Calculations on cubic PbS2 (No. 205) with DFT-r2SCAN yield a calculated E_gap of 1.03 eV.
Calculations on trigonal Ta4NbWC3 (No. 156) with DFT-PBEsol yield a bulk modulus of 275 GPa.